DFT results

Pca2₁ HfO$_2$ with Gd on 3.12% and Ta on 3.12% of the cation sites, zero external stress, one special quasi-random Hf$_{30}$GdTaO$_{64}$ cell, domain-wall-free switching with interchange of the spacer and polar layers
functional: HSE06 on r²SCAN+rVV10 geometries
remark: not checked against measurements; may be too low, as this method's own top may lie elsewhere; another path to the same state is lower
ferroelectric switching energy barrier: 40.5 meV per formula unit

charge-compensated La/Ti co-doped polar orthorhombic HfO$_2$ (Pca2_1) with La on 12.5% and Ti on 6.25% of cation sites and vacancies on 3.12% of O sites, zero external stress, one special quasi-random Hf$_{26}$La$_4$Ti$_2$O$_{62}$ cell, domain-wall-free switching with interchange of the spacer and polar layers
functional: HSE06 on r²SCAN+rVV10 geometries
remark: not checked against measurements; the polar phase is strongly distorted; probably an upper bound; the band's highest image may be no saddle
ferroelectric switching energy barrier: 27.3 meV per formula unit

charge-compensated La/Ti co-doped polar orthorhombic ZrO$_2$ (Pca2_1) with La on 6.25% and Ti on 3.12% of cation sites and vacancies on 1.56% of O sites, zero external stress, one special quasi-random Zr$_{29}$La$_2$TiO$_{63}$ cell, domain-wall-free switching with interchange of the spacer and polar layers
functional: HSE06 on r²SCAN+rVV10 geometries
remark: not checked against measurements
ferroelectric switching energy barrier: 21.7 meV per formula unit

wurtzite Al0.67Sc0.33N with In on 2.08% of the cation sites, stress-free, one quasi-random Al31Sc16InN48 cell, uniform polarization reversal through the layered hexagonal structure
functional: DFT (PBEsol)
remark: not checked against measurements
ferroelectric switching energy barrier: 58.2 meV per formula unit
energy of the switched state referenced to the as-built state, dopants staying on the same sites: 5.2 meV per formula unit
c-axis spontaneous polarization, half the polarization change on switching: 109.1 μC/cm²

wurtzite-structure GaN with 20.8% of its cation sites occupied by B, fully relaxed, one Ga$_{38}$B$_{10}$N$_{48}$ SQS, lowest unconstrained polarization switching pathway found for 48 f.u.
functional: r2SCAN meta-GGA
remark: not checked against measurements
ferroelectric switching energy barrier: 110.7 meV per formula unit

wurtzite-structure GaN with 8.33% of its cation sites occupied by Sc, film orientation (0001), biaxial strain -2%, one Ga$_{44}$Sc$_4$N$_{48}$ SQS, switching path: uniform, via layered hexagonal
functional: DFT (PBEsol)
remark: not checked against measurements
ferroelectric switching energy barrier: 591.1 meV per formula unit
energy of the switched state referenced to the as-built state, dopants staying on the same sites: -0.1 meV per formula unit

Si-doped polar orthorhombic (Pca2_1) Hf$_{0.5}$Zr$_{0.5}$O$_2$ with Si on 3.12% of the cation sites and uncompensated vacancies on 1.56% of the O sites, zero external stress, one special quasi-random Zr$_{16}$Hf$_{15}$SiO$_{63}$ cell, domain-wall-free switching with interchange of the spacer and polar layers
functional: r²SCAN+rVV10
remark: not checked against measurements; the band's highest image may be no saddle
ferroelectric switching energy barrier: 102.4 meV per formula unit

polar orthorhombic (Pca21) HfO2 with Al on 6.25% of the cation sites, compensating vacancies on 1.56% of the O sites and uncompensated vacancies on 1.56% of the O sites, stress-free, one quasi-random Hf30Al2O62 cell, uniform polarization reversal with the polar and spacer layers swapping roles
functional: DFT (PBEsol)
remark: not checked against measurements
ferroelectric switching energy barrier: 70.2 meV per formula unit
energy of the switched state referenced to the as-built state, dopants staying on the same sites: 42.5 meV per formula unit
c-axis spontaneous polarization, half the polarization change on switching: 46.8 μC/cm²

polar orthorhombic (Pca21) Hf0.5Zr0.5O2 with Ti on 18.8% of the cation sites, stress-free, one quasi-random Hf13Zr13Ti6O64 cell, uniform polarization reversal through the tetragonal structure
functional: r²SCAN+rVV10
remark: not checked against measurements; the tetragonal structure is distorted
ferroelectric switching energy barrier: 47.6 meV per formula unit
energy of the switched state referenced to the as-built state, dopants staying on the same sites: -1.2 meV per formula unit
c-axis spontaneous polarization, half the polarization change on switching: 51.5 μC/cm²

charge-compensated Al/Gd co-doped polar orthorhombic ZrO$_2$ (Pca2_1) with Al on 3.12% and Gd on 3.12% of cation sites and vacancies on 1.56% of O sites, σ = 0, Zr$_{30}$AlGdO$_{63}$ SQS (one configuration), homogeneous P reversal through Pbcm, O anions traversing the metal planes
functional: DFT-LDA
remark: not checked against measurements
ferroelectric switching energy barrier: 113.9 meV per formula unit
energy of the switched state referenced to the as-built state, dopants staying on the same sites: -0.2 meV per formula unit
c-axis spontaneous polarization, half the polarization change on switching: 69.3 μC/cm²

Pca2₁ ZrO$_2$ with Lu on 6.25% and Ta on 6.25% of the cation sites, σ = 0, Zr$_{28}$Lu$_2$Ta$_2$O$_{64}$ SQS (one configuration), homogeneous P reversal through Pbcm, O anions traversing the metal planes
functional: DFT (PBEsol)
remark: not checked against measurements
ferroelectric switching energy barrier: 134.0 meV per formula unit
energy of the switched state referenced to the as-built state, dopants staying on the same sites: -0.3 meV per formula unit
c-axis spontaneous polarization, half the polarization change on switching: 66.4 μC/cm²

polar orthorhombic (Pca21) HfO2 with Al on 6.25% of the cation sites and compensating vacancies on 1.56% of the O sites, (001) film at -3% biaxial strain, one quasi-random Hf30Al2O63 cell, uniform polarization reversal with the polar and spacer layers swapping roles
functional: DFT-LDA
remark: not checked against measurements
ferroelectric switching energy barrier: 68.4 meV per formula unit
energy of the switched state referenced to the as-built state, dopants staying on the same sites: 38.1 meV per formula unit
c-axis spontaneous polarization, half the polarization change on switching: 55.8 μC/cm²